DFT results

DFT (r2SCAN) gives Ag (Fm-3m) (+3% biaxial strain in the (111) plane) an ab-plane ρ × λ of 8.877 10⁻¹⁶ Ω m², a ρ0 × λ (∥ c) of 8.428 10⁻¹⁶ Ω m² and a mean in-plane stress σ∥ (positive = tensile) of 4.134 GPa.
DFT-PBEsol predicts that CaAg3Si2 (P6/mmm) has an ab-plane ρ × λ of 12.06 10⁻¹⁶ Ω m², a ρ0 × λ (∥ c) of 12.02 10⁻¹⁶ Ω m², a Poisson's ratio νH in the Hill approximation of 0.341, a longitudinal sound speed in the polycrystalline material of 4.486 km/s, a transverse acoustic velocity vT in polycrystalline form of 2.204 km/s and a Debye temperature from elastic wave velocities of 277.6 K.
DFT-PBEsol predicts that Ba2ZnCu (P4/mmm) has an ab-plane ρ × λ of 10.49 10⁻¹⁶ Ω m², a ρ0 × λ (∥ c) of 11.08 10⁻¹⁶ Ω m², a Poisson's ratio νH in the Hill approximation of 0.258, a longitudinal sound speed in the polycrystalline material of 2.857 km/s, a transverse acoustic velocity vT in polycrystalline form of 1.631 km/s and a Debye temperature from elastic wave velocities of 173.4 K.
DFT-PBEsol predicts that AgIn4Ni (P4/mmm) has an ab-plane ρ × λ of 10.20 10⁻¹⁶ Ω m², a ρ0 × λ (∥ c) of 12.51 10⁻¹⁶ Ω m², a Poisson's ratio νH in the Hill approximation of 0.335, a longitudinal sound speed in the polycrystalline material of 3.710 km/s, a transverse acoustic velocity vT in polycrystalline form of 1.848 km/s and a Debye temperature from elastic wave velocities of 223.2 K.
DFT (r2SCAN) gives IrRu (P4/nmm) (on the lattice of RuNi) an ab-plane ρ × λ of 3.466 10⁻¹⁶ Ω m² and a ρ0 × λ (∥ c) of 4.666 10⁻¹⁶ Ω m².
DFT (r2SCAN) predicts that PdSi2Y (R-3m) (on the lattice of YPdGe2) has an ab-plane ρ × λ of 15.18 10⁻¹⁶ Ω m² and a ρ0 × λ (∥ c) of 16.66 10⁻¹⁶ Ω m².
DFT-PBEsol predicts that Ru2CuAl (I4/mmm) (on the lattice of Pt2CuAl) has an ab-plane ρ × λ of 5.260 10⁻¹⁶ Ω m² and a ρ0 × λ (∥ c) of 5.813 10⁻¹⁶ Ω m².
DFT (r2SCAN) predicts that Heusler ScPd2Sn (Fm-3m) (+3% uniaxial strain along [001]) has an ab-plane ρ × λ of 14.34 10⁻¹⁶ Ω m², a ρ0 × λ (∥ c) of 13.57 10⁻¹⁶ Ω m², an E_strain of 1.877 meV/atom and a uniaxial stress (tension positive) of 1.125 GPa.